Simulation summary

RPBE//rev-vdW-DF2 run on the reaction PH3* → PH2* + H* on Al/Ir-terminated IrAl(110) (remark: not checked against measurements) finished: reaction energy relative to isolated adsorbed species, without coadsorbate interactions = -0.73 eV
CCSD(T)//ωB97X-D3(BJ) run on electron-attachment-induced cleavage of vapor-phase SiF4 into neutral SiF3 and the atomic fluorine anion (remark: not checked against measurements) finished: thermochemical reaction threshold ΔE(0 K) = 3.75 eV
r2SCAN meta-GGA run on amorphous indium-gallium oxide (2:1 In:Ga), O atom (of a hydroxyl; neighbours Ga at 1.83 Å (which has 4 O), In at 2.16 Å (6 O); H at 0.979 Å; 0.98 Å from the defect) at interstitial H (charge -1; as a hydroxyl; nearest metals Ga at 2.3 Å, In at 2.6 Å, Ga at 2.7 Å, In at 3.0 Å and Ga at 3.5 Å) (remark: not checked against measurements; a learned potential made the glass; it may ionize in a larger cell; metals trap two of the electrons, and in HSE06 such forms are almost never as stable as charge +1; includes a lasting rearrangement of the glass; without the cell's charged background, about 0.2 eV higher per unit of positive charge; with the core hole its sign may differ) finished: initial-state oxygen 1s core-electron binding energy minus its mean value in the film without defects = 1.21 eV, ΔEB(O 1s, initial state) with respect to the same site in the defect-free cell = 1.12 eV
rev-vdW-DF2//r²SCAN+rVV10 run on benzaldehyde adsorbed on hydroxylated monoclinic ZrO2(-111), with 4.5 bridging OH per nm², coverage 0.75 per nm², intact (remark: not checked against measurements; a bond of the surface opens) finished: adsorption energy, negative when adsorption is favourable = -1.15 eV
PBE0-D3(BJ)//ωB97X-D3(BJ) run on the gas-phase ion-pair formation e⁻ + InH3 → InH2⁺ + H⁻ + e⁻ (remark: not checked against measurements) finished: thermochemical reaction threshold ΔE(0 K) = 9.04 eV
GGA-PBEsol run on Zr-doped Σ5 (310)[001] symmetric tilt grain boundary of bcc Mo, one solute atom per 0.78 nm² (remark: only its sign in r2SCAN was checked against measurements) finished: solute-induced change in the work of separation per solute atom in the Rice-Wang model, lowest-energy site on either fracture surface (negative = embrittling) = -0.84 eV
optB88-vdW//rev-vdW-DF2 run on dissociation step *Si(CH3)2 → *SiCH3 + *CH3 on the (111) facet of Cu (remark: not checked against measurements) finished: reaction energy relative to isolated adsorbed species, without coadsorbate interactions = 0.78 eV
r²SCAN + T-matrix and Boltzmann transport run on 4H-silicon carbide, Fe interstitial defect (Fe_i), 4H polytype, charge -2, no free-carrier scattering, 1e20 defects/cm³, 300 K, relaxation-time approximation (remark: this method missed its lab check on dopants that give free carriers; the defect's scattering is probably a little low) finished: frequency at which the cumulative κL reaches 50% of its total = 2.6 THz, phonon MFP Λ at κ_cum/κL = 50% = 1400 nm
ωB97M-V//ωB97X-D3(BJ) run on Br atom elimination from CCl2Br2 upon gas-phase electron capture to leave the CCl2Br⁻ anion (remark: not checked against measurements) finished: thermochemical reaction threshold ΔE(0 K) = 0.10 eV
RPBE run on H2S/RuO2(110), clean surface, coverage 0.85 per nm², intact (remark: the same calculation in r2SCAN+rVV10 missed its lab check; the slab's magnetism is unchecked; at best metastable, as a reacted form is lower in r2SCAN+rVV10) finished: adsorption energy, negative when adsorption is favourable = -0.68 eV
PBE0-D3(BJ)/SMD//B3LYP-D4 run on aqueous cleavage of the Si-O bond of SiF3-OB(OH)3⁻ (a cluster model of borosilicate glass) by HF with H3O⁺, 3 further explicit waters, etchant at 1 mol/L, its parts already together, associative path (remark: this method missed its lab check) finished: Gibbs free energy of the fourth transition state (H transfer) relative to the separated reactants at 25 °C = -28.5 kJ/mol, G_rel of the 4th intermediate (adduct, 25 °C, separated reactants as reference) = -28.4 kJ/mol, Gibbs free energy of the fifth transition state (Si–O bond cleavage) relative to the separated reactants at 25 °C = -15.3 kJ/mol, G_rel of the product complex (25 °C, reference: infinitely separated reactants) = -35.5 kJ/mol
scalar-relativistic r²SCAN run on two-atom system of uncharged S and Hf in free space, lowest electronic state found, spin-unrestricted (remark: spin-contaminated, so the true ground state's may differ) finished: difference between the numbers of majority- and minority-spin electrons at 2 Å = 0.00
LC-ωPBE-D3(BJ)/SMD//B3LYP-D4 with no outer waters run on the aqueous conversion of [CoCl2(OH)(H2O)3] (octahedral, singlet) to [CoCl2(OH)(H2O)2] (trigonal bipyramidal, quintet), balanced by liquid water (remark: not checked against measurements; a closed shell was kept, though an open one is lower) finished: standard Gibbs free energy change at 25 °C = -17.8 kJ/mol
LAK on r²SCAN geometries run on a-InGaZnO4 obtained at a quenching rate of 3 K ps⁻¹, O atom (bonded to 1 In and 2 Ga; to 2 In and 1 Ga without the defect; 2.91 Å from the defect) at interstitial H (charge -1; as a hydroxyl; nearest metals Ga at 2.2 Å, In at 2.5 Å, Zn at 2.6 Å, Ga at 2.7 Å and Ga at 2.8 Å) (remark: such values missed their lab check; a learned potential made the glass; it may ionize in a larger cell; metals trap two of the electrons, and in HSE06 such forms are almost never as stable as charge +1; includes a lasting rearrangement of the glass) finished: ¹⁷O quadrupole coupling constant (C_Q) = 4.88 MHz
r²SCAN+rVV10 run on hydroxylated monoclinic HfO2(-111), with 2.3 terminal OH and 2.3 bridging OH per nm², C atom (bonded to 3 H and N; one of 6 alike) of intact adsorbed SiH(NMe2)3, coverage 0.76 per nm² finished: shortest C–H bond length = 1.09 Å, longest C–H bond length = 1.10 Å, C-N bond distance = 1.49 Å, vertical position with respect to the top non-H surface atom prior to adsorption = 1.4 Å
GGA-PBEsol run on perovskite-phase CaTiO3 with 2 scandium substituted for titanium and 1 oxygen vacancy for every 8 formula units, lowest arrangement found, stress-free, space group P1, pseudocubic axes a ≤ b ≤ c (remark: not checked against measurements; the cell is polar, so this may be a frozen ferroelectric's response; includes local shifts around the defects) finished: ionic dipole moment per unit volume from formal charges = 14.1 μC/cm2